compound & case & functional & remark & binding energy of N relative to a free N atom (positive if bound), charge state +1 before and after binding [eV] & binding energy of N relative to a free N atom (positive if bound), charge state 0 before and after binding [eV] & binding energy relative to an isolated N atom with the Fermi level at the conduction band minimum of GaN (positive = bound) [eV] \\
\hline
oxygen vacancy with an added nitrogen atom near the interface of Al2O3 deposited on GaN(0001) & 0.8 Å inside the a-Al2O3 layer, measured from interface 1 with the Ga-face (0001) of GaN & HSE06 & one site in one model; not checked against measurements & 4.24 & 5.06 & 6.97 \\